First-principles data

crystal & symmetry & case & method & remark & result \\
\hline
Al3Ba2FeO8 & P3 & - & revTPSS & - & largest atomic spin magnetic moment 3.877 Bohr magnetons \\
Ni5Pt4 & I4/mmm & biaxial ε_∥ = +1.6%, (001) plane & BEEF-vdW & - & density of electronic states g(E) within roughly 0.2 eV on either side of the Fermi level 1.577 states/eV per atom; spin polarisation in the vicinity of the Fermi level -59.19 %; largest atomic spin magnetic moment 0.780 Bohr magnetons \\
Ag8Zr & I4/mmm & - & DFT (r2SCAN) & without LO-TO splitting & highest optical phonon frequency at Γ 170 cm⁻¹ \\
AgC2Rb & P42/mmc & in the unit cell of CsAgC2 & HSE06+BSE & - & lowest direct exciton binding energy 1.285 eV; first bright exciton energy E_X 2.808 eV; energy at which optical absorption first reaches 10 per micrometre 2.993 eV; reflectance at 589 nm 11.87 %; 589 nm refractive index 2.051 \\